Simulation summary

According to r²SCAN+rVV10, a bilayer of SnS2 (remark: this method failed a lab check: work of separation) has a work of separation of 0.243 J m-2. According to r2SCAN, a (111)-oriented surface of PbGa2O4 [Ama2, #40] has a surface formation energy of 1.06 J m-2. According to r²SCAN+rVV10 with HSE06 band edges, AlF3(10-14) with a trigonal SiO2(01-11) overlayer has a VBO (SiO2 relative to AlF3) of 3.12 eV and a CBO (SiO2 relative to AlF3) of 0.241 eV. According to HSE06+SOC, the junction between AlSb and GaSb, coherently strained to (001)-oriented Al0.3125Ga0.6875Sb has a CBO (GaSb relative to AlSb) of -0.462 eV, a VBO (AlSb relative to GaSb) of -0.463 eV, a calculated band gap of AlSb of 1.48 eV and a calculated band gap of GaSb of 0.557 eV. When the interface of GaSb with AlSb is measured, the conduction band offset is 0.487 eV (AlSb's edge is the higher, 300 K) and the valence band offset is 0.4 eV (in size).